Calculated properties

According to HSE06 ΔSCF, an O atom (bonded to 1 Si at 1.62 Å and 1 Hf at 1.98 Å with an angle of 130°; 2.4 Å from the defect's centre; 1.5 Å into the amorphous SiO2 from the interface) at interstitial H (charge -1; 1.5 Å into the amorphous SiO2 from the interface) in a stack of a-HfO₂/a-SiO₂ stack (remark: atoms' shifts narrowly missed their lab check; one small model of the interface) has a ΔEB(O 1s) relative to the same atom in the defect-free system of -2.52 eV.

At the optB86b-vdW on r²SCAN geometries level, vacancy-mediated migration of Hf in cubic W (Pm-3n, #223) (on W's site, paired with a vacancy of W) (remark: not checked against measurements) shows a diffusion barrier along [100] of 3.45 eV, an upper bound on the 3D migration barrier of 3.69 eV, a highest transition-state energy among the impurity hops, referenced to the ground-state impurity–vacancy complex of 0.34 eV and a binding energy of the solute–vacancy pair (positive values mean binding) of 0.54 eV.

According to RPBE//r²SCAN+rVV10, the reaction O-AlMeCl* + H2O2 → O-AlCl(OMe)* + H2O (oxidant's insertion; following O-H* + AlMe2Cl → O-AlMeCl* + CH4; the grafted Al is bonded to one O and two OH of the surface) on α-Al₂O₃(0001) bearing 15.3 bridging OH per nm² (hydroxylated) (1.37 nm² cell) (remark: not checked against measurements; a structure isn't fully relaxed) has an E(TS) − E(adsorbed reactants) of 0.47 eV, a TS energy relative to isolated reactants of 0.39 eV and an E(TS) − E(adsorbed products) of 4.44 eV.

According to DFT (PBEsol), Ir₃₆Ta₅₄N₁₀ in amorphous form (melt-quenched) (remark: not fully relaxed; a learned potential made the glass) has a N-to-closest-N separation (typ.) of 2.92 Å, a characteristic distance from N to its nearest Ir neighbour of 3.23 Å, a characteristic distance from N to its nearest Ta neighbour of 2.07 Å, an Ir-to-closest-Ir separation (typ.) of 2.69 Å, a characteristic distance from Ir to its nearest Ta neighbour of 2.57 Å and a Ta-to-closest-Ta separation (typ.) of 2.83 Å.

At the PBEsol ΔSCF on r²SCAN+rVV10 geometries level, a Cl atom (in Cl4W; bonded to W, and to Ti of the surface; one of 4 alike) of the adsorbed product of the step WCl5 → WCl4* + Cl* on pristine TiN(100) (coverage 0.86 per nm²) (remark: not checked against measurements; may be in another magnetic state; the product may have lower forms) shows a ΔBE(Cl 2p3/2) vs. Cl bonded to H in HCl(g) (adsorbate-free surface work function Φ added) of -5.33 eV.

At the r²SCAN+rVV10 with HSE06 band edges + a polaron self-interaction correction level, the Sb_Cd defect in zinc blende CdTe (F-43m, #216) (in the growth that favours it most, with chemical potentials relative to the elements of 0 eV for Sb and -0.81 eV for Cd) (remark: not checked against measurements) shows a formation energy E_f of the defect with charge 0 for a Fermi level at the top of the valence band of 1.55 eV.

According to HSE06 hybrid DFT, an O vacancy occupied by a single H atom in a-SnO₂ (mean over 3 sites with 2 Sn around the site) (remark: a learned potential made the glass; not checked against measurements; the RPA puts such levels lower in energy; some of its traps are shallow in r2SCAN, and may ionise in a larger cell; at some sites another trap is over 1 eV lower) has an Ec − ε(1+/1-) of -0.74 eV.

At the r²SCAN on r²SCAN+rVV10 geometries level, an N atom (bonded to 3 C, and to Co of the surface) of intact adsorbed NEt3 on bare Co(0001) (coverage 1.19 per nm²) (remark: the hole is probably overscreened in this small cell) shows a Bader atomic charge q(N) in the core-hole final state, hole charge counted of -1.11 e and a change in adsorbate Bader electron population from the ground state to the core-hole state (overestimates electron transfer) of 0.38.

At the rev-vdW-DF2 level, SiI on (131)-oriented C54 TiSi₂ with a mixed Si/Ti terminating layer (crystal axes chosen so that a < b < c) (remark: this method missed its lab check; some starts fell apart, so it may be short-lived) shows a formation energy relative to SiH₄(g), HI(g) and H₂(g) of -2.40 eV.

According to r2SCAN meta-GGA, the Pt_Mg defect in cubic MgO (Fm-3m, #225) (net spin 1 μB at charge -1 and 0 μB at charge -2) (remark: this method missed its lab check) has an ε(1-/2-) − Ev of 4.69 eV and an Ec − ε(1-/2-) of 1.00 eV.

According to binary-encounter-Bethe (BEB) theory on G0W0 levels//ωB97X-D3(BJ), gaseous Ni(OH)(dmap) (name: (1-dimethylamino-2-propoxo)(hydroxo)nickel) (remark: not checked against measurements) has an electron-impact total ionization cross section (TICS) at 10 eV of 0.135 Å², an electron-impact total ionization cross section (TICS) at 12 eV of 0.900 Å², an electron-impact total ionization cross section (TICS) at 15 eV of 2.81 Å², an electron-impact total ionization cross section (TICS) at 20 eV of 7.34 Å², an electron-impact total ionization cross section (TICS) at 30 eV of 14.4 Å² and an electron-impact total ionization cross section (TICS) at 50 eV of 21.1 Å².

According to ωB97M-V/SMD//B3LYP-D4, the aqueous cleavage of the Si-H bond of SiF3-H by HF2⁻ with NH4⁺ (3 further explicit waters, etchant at 1 mol/L, its parts already together, associative path) (remark: this method missed its lab check; rough, as its top isn't a saddle) has a ΔG‡ at 25 °C (maximum rise in G from the reactants or any prior minimum) of 31.7 kJ mol⁻¹ and a log10 k (Eyring, per bond, k in s⁻¹, 25 °C, 1 M preassociated etchant) of 7.2.